DFT results

B1 PbSe, Pt in an interstitial position (Pt_{i}) by DFT-HSE06 -> nearest-neighbour Pt–Se distance, charge state 0 2.40 Å